First-principles data

RuLiF6 (P312, No. 149), ε_biax = +3% in the (11-20) plane, all other strains zero | vdW-DF-C09 | largest atomic spin magnetic moment: 1.967 Bohr magnetons | strain energy per atom: 5.062 meV atom⁻¹ | mean in-plane normal stress in the tension-positive convention: 2.081 GPa